Simulation summary

crystal; space group; theory; result
In3AlO6; R-3, no. 148; r2SCAN; "avg. Bader charge (In) 1.96 e; avg. Bader charge (Al) 2.59 e; avg. Bader charge (O) -1.41 e"
Sc3Cu4Zn2; C2/m, no. 12; r2SCAN; "avg. Bader charge (Sc) 1.52 e; avg. Bader charge (Cu) -0.89 e; avg. Bader charge (Zn) -0.50 e"
C9H10EuN3O9; P-1, no. 2; r2SCAN+rVV10; "avg. Bader charge (Eu) 2.24 e; avg. Bader charge (C) 0.68 e; avg. Bader charge (O) -1.27 e; avg. Bader charge (N) -0.53 e; avg. Bader charge (H) 0.47 e"
Sr6ZnIr2O12; C2/m, no. 12; r2SCAN; "avg. Bader charge (Sr) 1.60 e; avg. Bader charge (Zn) 1.39 e; avg. Bader charge (Ir) 2.00 e; avg. Bader charge (O) -1.25 e"
Hf4Ru3Rh; I4/mmm, no. 139; r2SCAN; "avg. Bader charge (Hf) 1.58 e; avg. Bader charge (Ru) -1.58 e; avg. Bader charge (Rh) -1.57 e"
ZrRhGe; P-62m, no. 189; r2SCAN; "avg. Bader charge (Zr) 1.62 e; avg. Bader charge (Rh) -0.90 e; avg. Bader charge (Ge) -0.72 e"
LiAgCaI4; Imma, no. 74; r2SCAN+rVV10; "avg. Bader charge (Li) 0.91 e; avg. Bader charge (Ag) 0.37 e; avg. Bader charge (Ca) 1.52 e; avg. Bader charge (I) -0.70 e"
CsAuBr4; C2/c; r2SCAN+rVV10; "avg. Bader charge (Cs) 0.85 e; avg. Bader charge (Au) 0.53 e; avg. Bader charge (Br) -0.34 e"
Cu3MnV4O14; P1, no. 1; r2SCAN+U; "avg. Bader charge (Cu) 1.31 e; avg. Bader charge (Mn) 1.64 e; avg. Bader charge (V) 2.31 e; avg. Bader charge (O) -1.06 e"
HgCrTeO6; C2/c, no. 15; r2SCAN; "avg. Bader charge (Hg) 1.21 e; avg. Bader charge (Cr) 2.06 e; avg. Bader charge (Te) 3.39 e; avg. Bader charge (O) -1.11 e"
SrRh3P3; C2/m; r2SCAN; "avg. Bader charge (Sr) 1.46 e; avg. Bader charge (Rh) -0.26 e; avg. Bader charge (P) -0.23 e"
CaIrBO5; P-1, no. 2; r2SCAN; "avg. Bader charge (Ca) 1.62 e; avg. Bader charge (Ir) 2.06 e; avg. Bader charge (B) 2.42 e; avg. Bader charge (O) -1.22 e"
Y8Sn5Sb; I-4; r2SCAN; "avg. Bader charge (Y) 1.55 e; avg. Bader charge (Sn) -2.10 e; avg. Bader charge (Sb) -1.93 e"
Rb2Pt3Te4; Fmmm, no. 69; r2SCAN+rVV10; "avg. Bader charge (Rb) 0.81 e; avg. Bader charge (Pt) -0.48 e; avg. Bader charge (Te) -0.04 e"
Ti2AuIn; P4/mmm, no. 123; r2SCAN; "avg. Bader charge (Ti) 1.11 e; avg. Bader charge (Au) -1.76 e; avg. Bader charge (In) -0.45 e"
BaPt4Al6; P-6m2, no. 187; r2SCAN; "avg. Bader charge (Ba) 1.22 e; avg. Bader charge (Pt) -3.07 e; avg. Bader charge (Al) 1.84 e"
MgCoP; P4/nmm; r2SCAN; "avg. Bader charge (Mg) 1.63 e; avg. Bader charge (Co) -0.13 e; avg. Bader charge (P) -1.50 e"
C12H8Cl2O9Pb2S2; P-1, no. 2; r2SCAN+rVV10; "avg. Bader charge (Pb) 1.54 e; avg. Bader charge (H) 0.22 e; avg. Bader charge (C) 0.09 e; avg. Bader charge (O) -1.35 e; avg. Bader charge (S) 3.36 e; avg. Bader charge (Cl) -0.25 e"
Cs3Sr2CaCl9; P-3m1; r2SCAN+rVV10; "avg. Bader charge (Cs) 0.89 e; avg. Bader charge (Sr) 1.61 e; avg. Bader charge (Ca) 1.59 e; avg. Bader charge (Cl) -0.83 e"
Cu6Au2Zn3; P-1, no. 2; r2SCAN; "avg. Bader charge (Cu) 0.06 e; avg. Bader charge (Au) -0.55 e; avg. Bader charge (Zn) 0.25 e"
α-niobium dioxide; -; r2SCAN; "avg. Bader charge (Nb) 2.46 e; avg. Bader charge (O) -1.23 e"
MoAs2O7; P2_1/c, no. 14; r2SCAN+U+rVV10; "avg. Bader charge (Mo) 2.79 e; avg. Bader charge (As) 2.40 e; avg. Bader charge (O) -1.09 e"
vacancy-ordered double perovskite cesium hexachlorotellurate; Fm-3m, no. 225; r2SCAN+rVV10; "avg. Bader charge (Cs) 0.88 e; avg. Bader charge (Te) 1.82 e; avg. Bader charge (Cl) -0.60 e"
La3Pd6Sn5; Pmmn, no. 59; r2SCAN; "avg. Bader charge (La) 1.55 e; avg. Bader charge (Pd) -0.77 e; avg. Bader charge (Sn) -0.01 e"